{"compound": "added Ga atom in a-LaAlO₃", "system": "charge state q = +1, electron chemical potential at midgap, average over the cells' most stable sites", "method": "r²SCAN", "remark": "not checked against measurements; a learned potential made the glass", "solution energy relative to bulk Ga [eV]": 0.59, "solution energy relative to an isolated Ga atom [eV]": -2.24}